Calculated properties

r²SCAN run on InGaZnO4 with an amorphous structure, Zn atom (bonded to 4 O; 2.50 Å from the defect) at interstitial H (charge +1; as a hydroxyl; nearest metals Zn at 2.5 Å, Ga at 2.5 Å, In at 2.6 Å, Zn at 2.6 Å and In at 2.9 Å) (remark: such values missed their lab check; a learned potential made the glass; includes a lasting rearrangement of the glass) finished: ⁶⁷Zn C_Q = 21.1 MHz, asymmetry parameter of the nuclear quadrupole interaction = 0.84